Computed values

According to r²SCAN+rVV10, Pca2₁ Hf0.5Zr0.5O2 ((011) thin film under -3% biaxial strain, one quasirandom Hf16Zr16O64 supercell) (remark: not checked against measurements) has a lattice constant a of 5.093 Å, a lattice constant b of 5.054 Å and a lattice constant c of 5.054 Å.
According to r²SCAN+rVV10, rs-Al0.75Sc0.25N with 2.08 cation% Y (stress-free, Al35Sc12YN48 SQS supercell, one configuration) has an effective coordination number of N of 5.8 and a mean bond length of N of 2.084 Å.
At the LAK + Boltzmann transport with a constant relaxation time level, LiGa (Fd-3m) (r2SCAN structure) (remark: the same calculation in r2SCAN missed its lab check on Hall coefficients for a constant mean free path; may not be converged) shows an ordinary weak-field Hall coefficient at 295 K (negative if electron-like) of 82.9 ×10⁻¹⁰ m³/C.
At the transition-state theory on r²SCAN+rVV10 level, the reaction H2(g) + Br* → H* + HBr(g) (exchange with a surface group; the two bonds swap partners) at a surface Ge atom on Br-terminated Ge(001)-(2×1) (periodic surface cell, 2.56 nm²) (remark: not checked against measurements) shows a log10 of the rate of crossing the barrier in s⁻¹ (from the gas at 1 Torr, per free site, 300 °C) of -11.6, a log10 of the rate of crossing the barrier in s⁻¹ (from the gas at 1 Torr, per free site, 400 °C) of -9.3 and a log10 of the rate of crossing the barrier in s⁻¹ (from the gas at 1 Torr, per free site, 500 °C) of -7.5.
At the DFT (r2SCAN) level, Si substituting for Mo at the Σ3 (111)[1-10] symmetric tilt grain boundary in bcc Mo (boundary area 0.17 nm² per silicon atom, laterally clamped tension normal to the boundary at 0 K, bicrystal with 30 sites, least width 4.5 Å, boundary spacing 14 Å, clean bicrystal length as gauge length, tension counted positive) (remark: not fully relaxed) shows a normal stress (at 12.75% strain) of 18.1 GPa, a normal stress (at 13.5% strain) of 16.2 GPa and a normal stress (at 15% strain) of 18.4 GPa.
At the r²SCAN-D4/SMD//B3LYP-D4 level, the aqueous reaction H2O2 + Si(GeH3)3(OSiH3) → H2O + Si(GeH3)2(OGeH3)(OSiH3) (undissociated molecules at 1 mol/L in pure water, no explicit solvent) (remark: checked against only a few measurements) shows a Gibbs energy of reaction at 25 °C of -435.9 kJ/mol.
According to scalar-relativistic CCSD(T), a neutral Cd atom interacting with a neutral La atom in vacuum (lowest-energy electronic solution found, vs. two non-interacting atoms) (remark: not checked against measurements) has an interaction energy (3 Å apart) of 0.023 eV.
At the rev-vdW-DF2//r²SCAN+rVV10 level, the reaction Al(acac)2* + F* + Sn(acac)2(g) → Al(acac)3* + SnF(acac)(g) at a top Al atom (originally bonded to 3 O and 3 F) on fluorinated α-Al2O3(0001) with 15.3×10¹⁴ F/cm² (1.37 nm^2 surface supercell) (remark: not checked against measurements; a state may be metastable) shows a reaction energy of the ligand's uptake of 0.45 eV.
At the r²SCAN+rVV10 level, a Hf atom (in C10H26HfN3; bonded to 3 N, and to 2 O of the surface) of the adsorbed product of the step O-Hf(NEt2)3* → O-Hf(NHEt)(NEt2)2* + CH2=CH2 (earlier: Hf(NEt2)4 binds at O-H and loses NEt2 as HNEt2) on α-cristobalite SiO2(101) surface with 4.9 single silanol groups per nm² (θ = 0.61 nm⁻²) (remark: the product may have lower forms) shows a shortest bond length Hf-N of 2.02 Å, a longest bond length Hf-N of 2.11 Å, a shortest bond length Hf-O (to the surface) of 1.98 Å, a longest bond length Hf-O (to the surface) of 2.49 Å and a height above the adsorbate-free surface's top heavy atom of 1.4 Å.
At the DFT (r2SCAN) level, an extra Sb atom in organosilicate glass (SiCOH) with one methyl group to each Si (q = -1, ensemble mean over amorphous models, lowest-energy site in each) (remark: this method missed its lab check; the glass is a bond-switching model) shows a distance from Sb to its nearest atom of 2.22 Å.
According to transition-state theory on r²SCAN+rVV10, the reaction O-H* + HfCp2Cl2 → O-Hf(C5H5)2Cl* + HCl (HfCp2Cl2 = dichlorobis(cyclopentadienyl)hafnium) on a-TiO2 (4.1 OH/nm²) (1.46 nm² periodic slab, gas held at 10 Pa) (remark: this method missed its lab check on sticking probabilities; a lower path may exist; one patch of a glass that a learned potential made; the saddle covers only part of the step) has a Arrhenius activation energy of the reaction from the adsorbed state (250 °C) of 0.67 eV, a log10 of the prefactor of the reaction from the adsorbed state in s⁻¹ (250 °C) of 12.7, a log10 of the rate constant of the reaction from the adsorbed state in s⁻¹ (250 °C) of 6.2, a log10 of the reverse rate constant in s⁻¹ (250 °C) of 7.8 and a log10 of the reaction probability per collision (250 °C) of -0.5.
According to hybrid DFT (HSE06), strontium- and tin-codoped wurtzite GaN, with 4.17% and 4.17% of cation sites occupied, respectively (stress-free, Ga44Sr2Sn2N48 SQS supercell, one configuration) (remark: not checked against measurements) has a lattice constant a of 3.229 Å and a lattice constant c of 5.235 Å.
At the r²SCAN-D4//ωB97X-D3(BJ) level, the gas-phase dissociative electron attachment e⁻ + Si(CF3)Cl3 → SiCl3 + CF3⁻ (remark: not checked against measurements) shows a thermochemical threshold energy at 0 K of 1.78 eV.
At the HSE06 on r²SCAN geometries level, an In atom (bonded to 5 O; to 6 O without the defect; 2.55 Å from the defect) at interstitial H (charge -1; as a hydroxyl; nearest metals Ga at 2.4 Å, In at 2.6 Å, In at 2.6 Å, In at 2.6 Å and In at 2.9 Å) in amorphous 2:2:1 indium-gallium-zinc oxide (remark: such values missed their lab check, which had only other elements; a learned potential made the glass; it may ionize in a larger cell; metals trap two of the electrons, and in HSE06 such forms are almost never as stable as charge +1) shows a quadrupole coupling C_Q of ¹¹⁵In of 148 MHz.
At the DFT-PBEsol level, (Zn, W) co-doped rutile TiO2 with 1 Zn and 1 W on Ti sites in 8 formula units (configuration: lowest energy found, geometry: stress-free, space group: P1, axes: ideal rutile with a ≤ b, single domain, 0 K, fixed strain) (remark: the same calculation in r2SCAN+rVV10 missed its lab check; a very soft mode makes the permittivity uncertain along one axis; functionals give different space groups; the cell is polar, so this may be a frozen ferroelectric's response; undoped rutile TiO2 comes out much too soft) shows a mean static permittivity of 216, a static permittivity along a of 270, a static permittivity along b of 290 and a static permittivity along c of 88.3.
At the DFT-PBEsol level, RhAl in amorphous form (quenched from the melt) (remark: a learned potential made the glass) shows a density of 7.69 g/cm³ and a volume change from the Pm-3m crystal with as many atoms (uncertain by 0.5 points or more) of 7.0 %.
According to r²SCAN+rVV10, the reaction Sn (adatom) + Si (top layer) → Sn (top layer) + Si (adatom) (an adatom's exchange into the top layer) on clean Si(001)-2×1, strained by −3.0% in its plane (2.22 nm² cell) (remark: not checked against measurements) has an activation barrier of 1.57 eV and a reverse barrier of 0.98 eV.
At the HISS level, one added water molecule (whole or as two hydroxyls) in amorphous Ga-Zn oxide (Ga:Zn = 1:5) (at a site beside a void where it rests at charge 0 as two hydroxyls, with O bonded to Zn at 2.01 Å, Zn at 2.05 Å, Zn at 2.09 Å, and O bonded to Ga at 1.94 Å, Zn at 2.07 Å, Zn at 2.12 Å) (remark: a learned potential made the glass; not checked against measurements, and a related check on crystals missed; one site in one model; includes a lasting rearrangement of the glass) shows an energy as two hydroxyls less that as the whole molecule of -0.40 eV.
According to HSE06 on r²SCAN geometries, an O atom (bonded to 3 In and 1 Zn; 2.85 Å from the defect) at an O vacancy holding one H (charge +1; as H on metal; the missing O was bonded to 3 In; nearest metals In at 2.1 Å, In at 2.1 Å, In at 2.2 Å, Zn at 2.9 Å and Ga at 3.4 Å) in amorphous InGaZnO4 generated with a cooling rate of 3 K/ps (remark: such values missed their lab check; a learned potential made the glass) has a quadrupole coupling C_Q of ¹⁷O of -3.18 MHz.
According to DFT (r2SCAN), the (11-23) twin boundary in WC-type TaN (remark: not checked against measurements) has a work of separation to the crystal's plain, relaxed faces of 3.88 J/m² and a work of cleaving the perfect crystal on the boundary's planes of 6.72 J/m².
At the r²SCAN-D4//ωB97X-D3(BJ) level, neutral loss of OH on electron ionization of gaseous Hf(OH)4 (products: Hf(OH)3⁺ + OH + 2 e⁻) (remark: not checked against measurements) shows a thermochemical threshold energy at 0 K of 11.96 eV.
At the HSE06 (partly with r²SCAN force constants) + T-matrix and Boltzmann transport level, a boron substitutional on silicon (BSi) in 3C-SiC (F-43m, No. 216) (charge -1, defect conc. 1E20 cm-3, w/o free-carrier scattering) (remark: the same calculation in r2SCAN missed its lab check on dopants that give free carriers; the defect's scattering is probably a little low) shows a mean phonon-defect scattering rate from the force-constant change alone (2 THz) of 0.0035 ns⁻¹, a mean phonon-defect scattering rate from the force-constant change alone (3 THz) of 0.024 ns⁻¹, a mean phonon-defect scattering rate from the force-constant change alone (4 THz) of 0.11 ns⁻¹, a mean phonon-defect scattering rate from the force-constant change alone (6 THz) of 0.99 ns⁻¹, a mean phonon-defect scattering rate from the force-constant change alone (8 THz) of 5.3 ns⁻¹ and a mean phonon-defect scattering rate from the force-constant change alone (12 THz) of 27 ns⁻¹.
According to optB88-vdW//r²SCAN+rVV10, the reaction InCp → C5H4In* + H* (by C-H scission, with the H going to the surface's N; InCp = (cyclopentadienyl)indium) on clean TiN(100) (simulation cell cross-section 1.16 nm²) (remark: not checked against measurements; its electronic state is in doubt) has a reaction energy (from the separated reactants to the adsorbed products) of 0.33 eV.
At the rev-vdW-DF2 level, the elementary step IrO(CHD)* → IrO* + CHD* over Ir(111) (chd: 1,3-cyclohexadiene) (remark: this method puts whole depositions too far uphill) shows a reaction energy (each species adsorbed separately) of -0.67 eV.